formula & space group & system & theory & remark & result \\
\hline
cesium nickel sulfide Cs$_{2}$Ni$_{3}$S$_{4}$ & Fmmm & - & GGA-PBEsol & - & B$_{0}$ 24 GPa \\
ordered In$_{0.5}$Al$_{0.5}$Se(110) surface & P$\bar{1}$ & 14.1 Å film & r²SCAN & - & theoretical smallest valence-to-conduction band gap at the same k-point 1.404 eV \\
intermetallic Ti$_{2}$Ni(001) surface & I4/mmm & 14.4 Å film & GGA-PBEsol & - & net magnetization 0.35 μ_B/atom \\
Rb2Bi2O5 & P1 & - & AM05 & doubtful: a reported test of magnetic order or of stability may not show what is said of it & E$_{form}$ -1.21 eV per atom \\
K4Si2AsP3 & Cm & - & MACE-MPA-0+D3(BJ) (machine-learned potential) & - & transverse elastic wave velocity in the polycrystal 2.209 km/s; Debye temperature from elastic constants 247.1 K \\
intermetallic YAu$_{3}$Ga$_{2}$(110) surface & C2/m & 8.5 Å film & mBEEF & - & density of states within about 0.2 eV of the Fermi energy 0.437 states/eV per atom \\
rubidium rhodium oxide Rb$_{4}$RhO$_{4}$ & C2/m & - & r²SCAN & - & maximum site-projected spin moment 1.632 μB; median of the optical transition energies 5.880 eV \\
CsRbNa2S2 & P4mm & Li substituting for Na, 1 in 8 & HSE12 & - & theoretical largest energy gap near the Fermi level 3.723 eV; theoretical HOMO-LUMO gap 3.723 eV \\
indium ruthenium cobalt carbide InRuCo$_{2}$C & Cmmm & - & HSE06 & - & theoretical energy band gap 0.00 eV \\
InRhO3 & Pnma & (001) surface, 5.3 Å film & r²SCAN & - & conduction band minimum below the vacuum level 4.83 eV \\
magnesium phosphide MgP$_{2}$ & P4$_{3}$2$_{1}$2 & $\mathrm{Be_{Mg}}$ defect, 1 in 16 & r2SCAN+rVV10 & - & theoretical largest energy gap near the Fermi level 1.514 eV; theoretical HOMO-LUMO gap 1.514 eV \\
lanthanum rhodium indium silicide La$_{3}$RhIn$_{3}$Si$_{2}$ & P31m & $\mathrm{Pb_{In}}$ defect, 1 in 9 & r²SCAN & - & density of states within about 0.4 eV of the Fermi energy 0.435 states/eV per atom \\
ordered SnAs$_{0.8}$P$_{0.2}$(100) surface & I4/mmm & 8.0 Å film & HISS & - & theoretical energy band gap 0.00 eV \\
C3 Hf4 S1 & R$\bar{3}$m & $\mathrm{V_{Hf}}^{0}$ defect (3-fold site), 32-atom cell & r2SCAN+D3(BJ) & - & density of states within about 0.4 eV of the Fermi energy 0.129 states/eV per atom \\
Mo4S2Se3Te3 & P1 & Sb substituting for Te (site 2 of 3), 1 in 6 & rVV10 & doubtful: it relaxed to a cell whose proportions differ from the given one's by over 8% & substitution energy 1.00 eV \\
indium chromium gallium fluoride InCrGaF$_{6}$ & C2 & - & r2SCAN+rVV10 & - & maximum site-projected spin moment 3.331 μB \\